First-principles data

Rb2VI4Cl2 (space group #12) by r2SCAN+U+rVV10 => largest sphere-integrated spin magnetic moment 1.03 μB
HfCrAl (space group #74) by r2SCAN => largest sphere-integrated spin magnetic moment 2.81 μB, min E(other magnetic orders) − min E(altermagnetic orders) -90 meV per magnetic atom
Hf5CoRh4 (space group P4/mmm) by r2SCAN => largest sphere-integrated spin magnetic moment 1.66 μB
olivine-type LiNiAsO4 by r2SCAN+U => largest sphere-integrated spin magnetic moment 1.72 μB, min E(other magnetic orders) − min E(altermagnetic orders) -3.9 meV per magnetic atom
Fe2NiIr5 (space group I4/mmm) by r2SCAN => largest sphere-integrated spin magnetic moment 3.22 μB, min E(other magnetic orders) − min E(altermagnetic orders) -284 meV per magnetic atom
CaMnTe2 (space group #164) by r2SCAN+rVV10 => largest sphere-integrated spin magnetic moment 4.49 μB
RbCr3O8 (space group #12) by r2SCAN+U => largest sphere-integrated spin magnetic moment 2.30 μB
CaMnO2 (space group #11) by r2SCAN+U => largest sphere-integrated spin magnetic moment 4.27 μB
La2MgCrO6 (space group #2) by r2SCAN+U => largest sphere-integrated spin magnetic moment 1.65 μB
NbNiSi2 (space group #129) by r2SCAN => largest sphere-integrated spin magnetic moment 0.43 μB
CsMgMnBr5 (space group C2/c) by r2SCAN+U+rVV10 => largest sphere-integrated spin magnetic moment 4.43 μB
MnMo2O8 (space group #2) by r2SCAN+U+rVV10 => largest sphere-integrated spin magnetic moment 2.58 μB
Sc2Fe (space group #2) by r2SCAN => largest sphere-integrated spin magnetic moment 2.31 μB
VSiO(PO4)2 (space group #130) by r2SCAN+U => largest sphere-integrated spin magnetic moment 0.73 μB, min E(other magnetic orders) − min E(altermagnetic orders) -0.2 meV per magnetic atom
MnCr2V3(PO4)6 (space group P1) by r2SCAN+U => largest sphere-integrated spin magnetic moment 4.07 μB
Ra4YIr3O12 (space group R-3m) by r2SCAN => largest sphere-integrated spin magnetic moment 0.46 μB